{"formula": "half-Heusler YbPtSb", "xc": "LAK", "DOS within ~0.4 eV of E_F [states/eV per atom]": 0.644}
{"formula": "TaNbIr6", "sg": "P-6m2, no. 187", "case": "superlattice with a 1 + 1 repeat", "xc": "DFT (LDA)", "DOS within ~0.4 eV of E_F [states/eV per atom]": 0.425}